{"compound": "wurtzite GaN", "space_group": "P63mc", "system": "Be on Ga's site next to P on N's site, charge 0, spin 1/2, about Cs symmetry, nucleus: Ga with 4 N at 1.97 to 1.98 Å, 3.14 Å from the atom with the most spin", "method": "DFT-HSE06", "remark": "the isotropic part lacks core polarization", "⁶⁹Ga principal hyperfine coupling constant (smallest in magnitude) [MHz]": -13.6, "middle principal value of A(⁶⁹Ga) by magnitude [MHz]": -16.3, "⁶⁹Ga principal hyperfine coupling constant (largest in magnitude) [MHz]": -16.9}
{"compound": "zinc-blende GaP", "space_group": "F-43m", "system": "N on P's site next to interstitial H, charge 0, spin 1/2, about C3v symmetry, nucleus: Ga with 1 H at 2.12 Å and 3 P at 2.33 Å, with the most spin", "method": "DFT-HSE06", "remark": "the isotropic part lacks core polarization", "⁶⁹Ga principal hyperfine coupling constant (smallest in magnitude) [MHz]": 1009, "middle principal value of A(⁶⁹Ga) by magnitude [MHz]": 1009, "⁶⁹Ga principal hyperfine coupling constant (largest in magnitude) [MHz]": 1338}
{"compound": "β-Ga2O3", "system": "Si–Be defect pair (Si_Ga–Be_Ga), charge +1, spin 1/2, on the Ga site with 4 O at a mean 1.84 Å and the Ga site with 4 O at a mean 1.84 Å, about Cs symmetry, nucleus: Ga with 6 O at 1.92 to 2.08 Å, 4.2 Å from the atom with the most spin, mean of 2 alike", "method": "DFT-HSE06", "remark": "the isotropic part lacks core polarization", "⁶⁹Ga principal hyperfine coupling constant (smallest in magnitude) [MHz]": -2.71, "middle principal value of A(⁶⁹Ga) by magnitude [MHz]": -3.30, "⁶⁹Ga principal hyperfine coupling constant (largest in magnitude) [MHz]": -3.46}
{"compound": "ZB AsGa", "system": "Ga–Ga defect pair (Ga_As–Ga_As), charge 0, spin 1, about Cs symmetry, nucleus: Ga with 3 As at 2.44 to 2.52 Å and 1 Ga at 2.56 Å, 2.56 Å from the atom with the most spin, mean of 2 alike", "method": "DFT-HSE06", "remark": "the ground state is unsure; the isotropic part lacks core polarization", "⁶⁹Ga principal hyperfine coupling constant (smallest in magnitude) [MHz]": 16.3, "middle principal value of A(⁶⁹Ga) by magnitude [MHz]": 17.7, "⁶⁹Ga principal hyperfine coupling constant (largest in magnitude) [MHz]": 29.1}